Q: What does LAK with a full core hole on r²SCAN geometries give for an O atom (of a hydroxyl; neighbours Zn at 2.09 Å (which has 4 O), Ga at 2.11 Å (5 O), In at 2.15 Å (5 O); H at 0.993 Å; 0.99 Å from the defect) at interstitial H (charge +1; as a hydroxyl; nearest metals Zn at 2.5 Å, In at 2.6 Å, Zn at 2.6 Å, Ga at 2.7 Å and Zn at 2.9 Å) in low-density amorphous InGaZnO4 (5.53 g/cm³) (1 eV smearing, energy calibration from the experimental ZnO peak position) (remark: not checked against measurements; a learned potential made the glass; the structure isn't a minimum in HSE06; includes a lasting rearrangement of the glass)?
A: The O K-edge σ_abs at peak 1 of 2 is 1.34 Mb and the σ_abs at O K-edge peak 2 of 2 is 0.60 Mb.